DFT results

Formula & Space group & System & Functional & DOS near E$_{F}$ (about ±0.4 eV) [states/eV per atom] \\
\hline
Nb5SiAs2 & C2/c & neutral H interstitial, 32-atom cell & SOGGA & 0.543 \\